When orthorhombic CsNO2 in #44 is calculated with PBEsol (remark: doubtful), the hole effective mass (harmonic mean over directions) is 2.584 m_e. We ran PBEsol on rhombohedral ordered Ga0.5In0.5S in #160 and found that its hole effective mass (harmonic mean over directions) is 0.425 m_e. When tetragonal Ag2WSe4 in #121 is calculated with rev-vdW-DF2, the hole effective mass (harmonic mean over directions) is 0.729 m_e. We ran PBEsol on monoclinic Ba2SrLa3N3O3 in #8 (remark: doubtful: it relaxed to a cell whose proportions differ from the given one's by over 8%) and found that its hole effective mass (harmonic mean over directions) is 1.034 m_e, its G_VRH is 19.87 GPa, its polycrystalline Young's modulus (Hill) is 55.76 GPa, its maximum zone-centre vibrational frequency of the computational cell is 448.8 cm-1, its ΔH_mix relative to BaLaNO (R3m) and SrLaNO (R3m) is 2.621 meV atom⁻¹ and its Poisson's ratio (Hill) is 0.403. We ran LDA on NaBa2CsCl6 in R3 (remark: doubtful) and found that its hole effective mass (harmonic mean over directions) is 4.587 m_e. When Ba2ZrPtO6 in Fm-3m is calculated with r2SCAN (remark: doubtful), the hole effective mass (harmonic mean over directions) is 1.942 m_e. We ran optB86b-vdW on hexagonal AgCN in #183 (remark: doubtful: it relaxed to a cell whose proportions differ from the given one's by over 8%) and found that its hole effective mass (harmonic mean over directions) is 1.323 m_e, its elastic tensor component C11 is 22.32 GPa, its elastic tensor component C12 is 6.57 GPa, its elastic tensor component C13 is 4.48 GPa and its elastic tensor component C33 is 500.8 GPa. We ran r2SCAN on rhombohedral SrCaBiBr in #160 and found that its hole effective mass (harmonic mean over directions) is 0.410 m_e. When tetragonal Cs2Rb2OI2 in #139 is calculated with r2SCAN (remark: doubtful), the hole effective mass (harmonic mean over directions) is 1.574 m_e. When cubic LiBeP in #216 is calculated with r2SCAN+D3(BJ), the hole effective mass (harmonic mean over directions) is 0.271 m_e. When Ba2InAsO6 in Fm-3m is calculated with HSE06 (remark: doubtful), the hole effective mass (harmonic mean over directions) is 1.164 m_e. We ran r2SCAN on monoclinic TlAlPAs in #9 and found that its hole effective mass (harmonic mean over directions) is 0.148 m_e. We ran rVV10 on rhombohedral CaBa2Br6 in #166 (remark: doubtful) and found that its hole effective mass (harmonic mean over directions) is 1.684 m_e. When tetragonal ordered ZnGe0.5Si0.5N2 in #82 is calculated with LDA (remark: doubtful), the hole effective mass (harmonic mean over directions) is 1.249 m_e. We ran LDA on tetragonal Li2YLuS4 in #119 and found that its hole effective mass (harmonic mean over directions) is 0.516 m_e. We ran LDA on rhombohedral CdHfN2 in #166 (remark: doubtful) and found that its hole effective mass (harmonic mean over directions) is 0.585 m_e.